Simulation summary

We ran vdW-DF2 on the (110) surface of Sc5Co (C2/m) (12.4 Å film) and found that its electron work function is 3.3 eV. We ran vdW-DF-cx on anatase TiO2 (I41/amd) and found that its calculated largest Eg near the Fermi energy is 2.163 eV and its calculated gap between the highest occupied and lowest unoccupied levels is 2.163 eV. When it is measured, the band gap is 3.2 eV (anatase, bulk). When HfTi2Al4 (I4/mmm) is calculated with GGA-PBEsol, the c33 is 200.3 GPa, the c44 is 78.20 GPa, the Poisson's ratio (Voigt–Reuss–Hill average) is 0.238, the polycrystalline longitudinal elastic wave velocity vl is 6.355 km/s, the transverse sound velocity vt of the polycrystalline aggregate is 3.725 km/s and the elastic Debye temperature θD is 480.8 K. We ran GGA-PBEsol on monoclinic Pt2Cu5 (C2/c) and found that its density of states within about 0.4 eV of the Fermi energy is 0.440 states/eV per atom, its VRH shear modulus G is 57.41 GPa, its Hill-averaged Young's modulus is 157.1 GPa, its Poisson's ratio (Voigt–Reuss–Hill average) is 0.368, its polycrystalline longitudinal elastic wave velocity vl is 4.533 km/s and its transverse sound velocity vt of the polycrystalline aggregate is 2.069 km/s. We ran r2SCAN meta-GGA on Cr substituting for Ni in Ni2GeO4 (Fd-3m) (1 in 8) and found that its a is 8.246 Å, its mean distance between the dopant and its 6 nearest neighbours is 2.023 Å and its per-atom volume change ΔV/V0 is 0.878 %. We ran r2SCAN meta-GGA on Bi substituting for Sb (site 3 of 4) in In5Ga2Sb7 (I-4m2) (1 in 14) and found that its a is 4.556 Å, its unit cell dimension c is 45.30 Å, its mean distance between the dopant and its 4 nearest neighbours is 2.880 Å and its per-atom volume change ΔV/V0 is 0.665 %. We ran r2SCAN meta-GGA on monoclinic Li2CdSiTe2Se2 (C2) and found that its direction-averaged hole mass mh (harmonic mean) is 1.183 m₀, its VRH shear modulus G is 14.75 GPa, its Hill-averaged Young's modulus is 38.64 GPa, its ΔE_mix vs. I-42m Li2CdSiSe4 and I-42m Li2CdSiTe4 is 6.050 meV per atom, its Poisson's ratio (Voigt–Reuss–Hill average) is 0.310 and its polycrystalline longitudinal elastic wave velocity vl is 3.503 km/s. We ran r2SCAN meta-GGA on tetragonal Co4Zn (I4/m) and found that its a is 5.624 Å, its unit cell dimension c is 3.557 Å, its theoretical density is 8.887 g/cc, its ⟨dNN⟩ is 2.473 Å and its minimum nearest-neighbour distance is 2.462 Å. We ran r2SCAN+SOC on tetragonal LaSc2Ga2 (I4/mmm) and found that its density of states within about 0.2 eV of the Fermi energy is 0.714 states/eV per atom. We ran r2SCAN meta-GGA on orthorhombic Au16Al7Ge (Cmmm) (middle impurity pair) and found that its density of states within about 0.4 eV of the Fermi energy is 0.235 states/eV per atom and its pair binding energy (negative = bound) is -0.031 eV. We ran DFT-LDA on tetragonal antiperovskite Li2HOCl and found that its static dielectric constant κ is 9. When Sc3Co2Al4 (P-6) is calculated with GGA-PBEsol, the density of states within about 0.4 eV of the Fermi energy is 0.595 states/eV per atom, the electron spin polarization in an energy window around EF is -7.00 % and the max. atomic spin moment ms is 0.489 μ_B. When a neutral Co interstitial in tetragonal UCoGa5 (P4/mmm) (calculated in a cell of 28 atoms) is calculated with GGA-PBEsol (remark: doubtful), the M_tot per cell is 1.289 μ_B. We ran r2SCAN+D3(BJ) on orthorhombic Rb2SnAs2 (Ibam) and found that its calculated largest Eg near the Fermi energy is 1.196 eV and its calculated gap between the highest occupied and lowest unoccupied levels is 1.196 eV. We ran DFT-LDA on a (110)-oriented tetragonal AuAg4 surface (I4/mmm) (4.1 Å slab) (remark: doubtful: it includes the strain energy of another functional's geometry) and found that its surface energy per unit area is 1.6 J m⁻². When a (101)-oriented tetragonal LaAuO surface (P4/nmm) (10.6 Å slab) is calculated with GGA-PBEsol, the calculated minimum direct band gap is 0.741 eV. We ran PET-OMat-S (machine-learned potential) on Pb incorporated on the In sublattice in a sheet of ordered In0.5Ga0.5Te (site fraction 1/9) and found that its energy of substitution is 0.8 eV. When tetragonal HfTa5Mo4 (P4/mmm) is calculated with r2SCAN+SOC, the density of states within about 0.2 eV of the Fermi energy is 0.874 states/eV per atom. We ran r2SCAN meta-GGA on tetragonal Rb5KMo2Se8 (P-42m) and found that its average volume per atom is 35 Å3/atom. We ran r2SCAN meta-GGA on Ni incorporated on the Ir sublattice (next to 12 Ir) in cubic Ir7Ga (Fm-3m) (doped with 14.3% nickel) and found that its density of states within about 0.4 eV of the Fermi energy is 1.141 states/eV per atom. We ran HSE06 hybrid DFT on a (110)-oriented half-Heusler YbPtSb surface (9.2 Å slab) and found that its calculated bandgap energy is 0.0 eV. We ran GGA-PBEsol on a (110)-oriented tetragonal Ti2TaSb surface (P4/mmm) (9.7 Å slab) and found that its electron work function is 4.3 eV. When a slab cut parallel to the (101) plane of Co2PtNi2Al5 (about 8 Å thick, orientation given in the ordered crystal's axes, with silicon in place of the outermost aluminum) is calculated with HSE06 hybrid DFT, the density of states within about 0.2 eV of the Fermi energy is 0.273 states/eV per atom, the electron spin polarization in an energy window around EF is 2.56 % and the max. atomic spin moment ms is 1.816 μ_B. We ran vdW-DF3-opt1 on the (10-10) surface of Cs3AuO (P63/mmc) (13.4 Å film) and found that its E_vac − E_CBM is 1.8 eV. We ran HSE06 hybrid DFT on tetragonal BaCuBiAs (P4/nmm) and found that its density of states within about 0.2 eV of the Fermi energy is 0.414 states/eV per atom. We ran PBEsol+DMFT on a neutral vanadium-site vacancy (4-fold site) in rhombohedral V3Mn2Al2 (R-3m) (calculated in a cell of 28 atoms) and found that its maximum long-time d-shell magnetic moment in the paramagnetic phase is 2.447 μ_B and its max. d-shell μ_inst is 2.941 μ_B. When a neutral Ti interstitial in hexagonal TiMo3Te8 (P-6m2) (supercell size: 36 atoms, reference: pure elements) is calculated with r2SCAN+rVV10, the formation energy E_f is 1.0 eV. We ran GGA-PBEsol on a (001)-oriented monoclinic Gd2SCl4 surface (C2/c) (10.3 Å slab) and found that its valence band maximum below the vacuum level is 7.5 eV. When Zr incorporated on the Ti sublattice (7-fold site) in tetragonal Ti5Se4 (I4/m) (site fraction 1/15) is calculated with OFR2, the density of states within about 0.4 eV of the Fermi energy is 0.777 states/eV per atom. We ran DFT-LDA on a (010)-oriented orthorhombic HfFeB4 surface (Cmmm) (9.0 Å slab) and found that its density of states within about 0.2 eV of the Fermi energy is 0.375 states/eV per atom. We ran GGA-PBEsol on a neutral O vacancy in Ba4NiO6 (R-3c) (44-atom cell, from the pure elements) and found that its formation energy E_f is 1.9 eV. We ran r2SCAN meta-GGA on C incorporated on the As sublattice (site 1 of 2) in monoclinic ordered NbAs0.25P0.75 (Cm) (site fraction 1/4) (remark: doubtful: the average over energy may be far from the value at the Fermi level itself, and can even change the other way) and found that its density of states within about 0.4 eV of the Fermi energy is 0.337 states/eV per atom.